Calculations on an O atom (bonded to 1 In, 1 Ga and 2 Zn; 3.04 Å from the defect) at interstitial H (charge -1; as a hydroxyl; nearest metals Ga at 2.3 Å, Zn at 2.6 Å, In at 2.8 Å, In at 2.8 Å and Zn at 2.9 Å) in low-density a-InGaZnO4 (ρ = 5.53 g/cm³) with LAK on r²SCAN geometries (remark: such values missed their lab check; a learned potential made the glass; it may ionize in a larger cell; metals trap two of the electrons, and in HSE06 such forms are almost never as stable as charge +1; includes a lasting rearrangement of the glass) yield a quadrupole coupling C_Q of ¹⁷O of -2.67 MHz.